Computed values

With PBEsol, we obtain for Ge1 Mg2 O6 Sn1 [R3] a formation energy of -2.18 eV/atom.
Calculations on S2 Se2 Te3 Y4 [C2] with PBEsol yield a formation energy of -1.66 eV/atom.
Calculations on Co1 Y3 Zn2 [P4/mmm] with PBEsol yield a formation energy of -0.27 eV/atom.
With HSE06, we obtain for Pb4Ge3Sn [R3m] a formation energy of 0.23 eV/atom.
With r²SCAN, we obtain for Na<sub>2</sub>O (disodium oxide) [P4<sub>2</sub>/mnm] a formation energy of -1.34 eV/atom. Experiment gives Na2O (Fm-3m) a formation enthalpy of -415.9 kJ/mol (298 K).
With r²SCAN, we obtain for CrAl2Ga2 [Fmmm] a formation energy of -0.04 eV/atom.
Calculations on Be1 Rb1 Sb1 [P-6m2] with PBEsol yield a formation energy of -0.19 eV/atom.
With RPA@r2SCAN, we obtain for Ca1 Mg2 O8 P2 [P-3] a formation energy of -2.94 eV/atom.
With mBEEF, we obtain for Cu2 O5 Sc2 Se2 Sr3 [I4/mmm] (remark: doubtful: it includes the strain energy of another functional's geometry) a formation energy of -2.59 eV/atom.
Calculations on Ag3PS4 [Pmn21] with PBEsol yield a formation energy of -0.20 eV/atom.
With r²SCAN, we obtain for Ba4Te3Se [Pm-3m] a formation energy of -2.16 eV/atom.
With SCAN, we obtain for TlCdFCl2 [P21/m] (remark: doubtful: it includes the strain energy of another functional's geometry) a formation energy of -1.58 eV/atom.
With PBEsol, we obtain for Cu1 In1 Mg2 [Cmmm] a formation energy of 0.00 eV/atom.
With PBEsol, we obtain for RbKP2F8 [C2] a formation energy of -2.52 eV/atom.
With PBEsol, we obtain for Lu1 Sn1 Ti1 [P4/nmm] a formation energy of -0.54 eV/atom.
With r²SCAN, we obtain for Cl6 Rb2 Se1 [Fm-3m] a formation energy of -1.32 eV/atom.
With AM05, we obtain for Fe1 Ge1 Sr1 [P4/nmm] (remark: not the ground state; doubtful: it includes the strain energy of another functional's geometry) a formation energy of -0.28 eV/atom.
With PBEsol, we obtain for Ag2 Ge1 Te4 Zn1 [I-42m] a formation energy of -0.10 eV/atom.
Calculations on Fe<sub>2</sub>C (diiron carbide) [I4/mcm] with PBEsol yield a formation energy of 0.22 eV/atom. When Fe2C (phase not stated) is measured, the formation enthalpy is 4.93 kcal/mol, or 0.0713 eV/atom (298 K).
Calculations on TiRh4Zn2Al [P4/mmm] with r2SCAN+D3(BJ) yield a formation energy of -0.88 eV/atom.
Calculations on Au1 In5 S4 Se4 [P-42m] with PBEsol yield a formation energy of -0.46 eV/atom.
With r²SCAN, we obtain for Sc3 Ti3 W2 Zn4 [I4/mmm] a formation energy of -0.12 eV/atom.
Calculations on Ta5VN6 [P-6] with r²SCAN yield a formation energy of -1.31 eV/atom.
With r2SCAN+rVV10, we obtain for As4 Hg1 Mg1 Sn2 [I-4] a formation energy of -0.21 eV/atom.
Calculations on C2 P1 Si1 W4 [P-6m2] with AM05 yield a formation energy of 0.00 eV/atom.
Calculations on Ge3 Mn2 Pd2 Si1 Sr2 [C2] with HSE06 (remark: doubtful) yield a formation energy of -0.62 eV/atom.
With r²SCAN, we obtain for Ca3 Cl8 Sr1 [Pm-3m] a formation energy of -2.71 eV/atom.
Calculations on Co1 Ir1 Ru1 W1 [Pmmm] with RPA@r2SCAN yield a formation energy of -0.11 eV/atom.
Calculations on Mo3 Ti1 [P4/mmm] with LDA yield a formation energy of -0.14 eV/atom.
Calculations on Hg2 Mg1 Se5 Zn2 [Imm2] with r2SCAN+D3(BJ) (remark: doubtful: it includes the strain energy of another functional's geometry) yield a formation energy of -0.69 eV/atom.
With SevenNet-l3i5 (machine-learned potential), we obtain for Al2 Ga2 Sr1 Y1 [Imm2] a formation energy of -0.44 eV/atom.
With PBEsol, we obtain for Cu4 Pd3 Zn1 [Im-3m] a formation energy of -0.15 eV/atom.